First-principles data

Task: estimate the r2SCAN+DMFT at 600 K with a fixed double counting result for perovskite thulium nickelate (space group Pnma, orthorhombic) (double counting: fixed, bands: r2scan, kelvin: 600) (remark: 4f levels left out).
Answer: share of the density of states projected onto magnetic ions at the poorer gap edge in dynamical mean-field theory (0 if there is no gap or a wide band sets it) 13 %

Task: estimate the HSE06 hybrid DFT result for LiCrVO4 (space group Imma, orthorhombic).
Answer: calculated bandgap energy 2.47 eV

Task: estimate the r2SCAN+rVV10 result for SrPd2As2 (space group I4/mmm, tetragonal).
Answer: heat of formation -0.85 eV per atom

Task: estimate the r2SCAN meta-GGA result for the (10-11) surface of Th2NiP2 (space group P6_3/mmc, hexagonal) (non-spin-polarized).
Answer: surface energy σ 1.53 J/m²

Task: estimate the r2SCAN meta-GGA result for the (01-14) surface of Sc3ZnGa2 (space group P-3m1, trigonal).
Answer: work function 3.98 eV

Q: What does G0W0@r2SCAN give for Ca2ZrTiGe2O10 (space group P-1, triclinic)?
A: The calculated smallest vertical QP gap minus fundamental QP gap (G₀W₀ without e–h interaction) is 0.09 eV.

Q: What does r2SCAN meta-GGA give for Mn17Fe12 (space group I-43m, cubic) (remark: not an altermagnet)?
A: The current spin polarization along the optimal direction is 0.00 %, the maximum altermagnetic spin splitting is 0.00 eV and the mean altermagnetic band splitting is 0.000 eV.

Q: What does r2SCAN meta-GGA give for Tl2MoCl6 (space group I4/mmm, tetragonal)?
A: The heat of formation is -1.23 eV per atom.

Q: What does r2SCAN meta-GGA give for Cd2Si2AsP3 (space group C2, monoclinic)?
A: The modulus of rigidity (G) is 40 GPa and the Young's modulus (Y) is 104 GPa.

Task: estimate the derived from r2SCAN and from the RPA on formation and cohesion (on r2SCAN's orbitals) result for Sr2Pt7Al12 (space group P-6, hexagonal).
Answer: random-phase approximation energy of formation relative to the DFT value 0.038 eV per atom

Task: estimate the HSE06+D3 result for Na2PtS2 (space group Cmc2_1, orthorhombic).
Answer: average volume per atom 18.6 Å³ per atom

Q: What does r2SCAN meta-GGA give for ordered In0.75Al0.25P (space group P-43m, cubic)?
A: The modulus of rigidity (G) is 38 GPa and the Young's modulus (Y) is 97 GPa.

Task: estimate the PBEsol+DMFT at 600 K result for pyrochlore Mn2In2O7.
Answer: share of the density of states projected onto magnetic ions at the poorer gap edge in dynamical mean-field theory (0 if there is no gap or a wide band sets it) 60 %

Q: What does DD-r2SCANH give for phosphorus pentasulfide (space group P-1, triclinic)?
A: The calculated bandgap energy is 4.20 eV.

Task: estimate the spin-polarised G0W0@r2SCAN (with r2SCAN+U's spin-orbit coupling added) result for Mg4VO5 (space group C2/m, monoclinic) (start: r²SCAN).
Answer: r2SCAN+G0W0 band gap with SOC 3.46 eV, conduction band edge spin splitting (r2SCAN+G0W0 with SOC) 0.00 eV and position of the lowest empty d state relative to the CBM from r²SCAN-based G₀W₀ with spin-orbit coupling 1.36 eV

Task: estimate the GW (G0W0@HSE06) result for RbCu2Br3 (space group Cmcm, orthorhombic).
Answer: calculated bandgap energy 3.74 eV